Calculated properties

AcKSeTe (space group R3m, No. 160), Cl_Se center, 1 of 7 replaced by HSE06+SOC → computed widest gap near the Fermi level 2.184 eV, net spin moment of the cell 0.929 μB, largest spin moment on one atom 0.055 μB, largest orbital moment on one atom, in size 0.046 μB